At the PBEsol level, ordered InGa₀.₅Al₀.₅O₃ (R3) (under biaxial strain of +0.8% in the (0001) plane) shows a theoretical direct band gap of 1.853 eV. According to HSE06@PBE, NaAg₂Br₂I (P3m1) (under biaxial strain of +3% in the (112̄0) plane) has a theoretical direct band gap of 2.313 eV. According to HSEsol, ZnCdSeTe (Pmm2) (+2% uniaxial strain along [010]) has a theoretical direct band gap of 1.407 eV. At the PBE+D4 level, zinc-blende CdSe (F-43m) (+0.75% biaxial strain in the (111) plane) shows a theoretical direct band gap of 0.495 eV. When unstrained CdSe (zincblende, F-43m) is measured, the band gap is 1.7 eV (300 K).